Computed values

transition-state theory on optB88-vdW//r²SCAN+rVV10 (no better than guessing on published processes) gives the initial uptake of bis(acetylacetonato)dioxomolybdenum with no inhibitor on clean Ru(0001) vs. a-Si₃N₄ bearing 4.3 NH₂/nm² and 4.3 NH/nm² (precursor partial pressure 10 Pa) (remark: r2SCAN+rVV10 missed its lab check on sticking probabilities; first steps on ideal surfaces, not a film's selectivity; one patch of a glass that a learned potential made; the slab has a lower form; this approach missed its lab check on selectivity; uptake on Ru(0001) may be too high; uptake on Si3N4 may be too low) a log10 of the uptake rate on Ru(0001) over that on Si3N4 (150 °C) of 0.1, a log10 of the uptake rate on Ru(0001) over that on Si3N4 (250 °C) of 0.8 and a log10 of the uptake rate on Ru(0001) over that on Si3N4 (350 °C) of 1.7.